Calculated properties

PBEsol+D3(BJ) run on Ga2SbP2As (Imm2, orthorhombic), lattice fixed to that of Ga2AlP2As finished: electronic DOS in a window of about ±0.2 eV centered on the Fermi energy = 0.404 states/eV per atom
PBEsol run on Ge2ZrSiO6 (Pmm2, orthorhombic) finished: formation energy = -2.1 eV atom⁻¹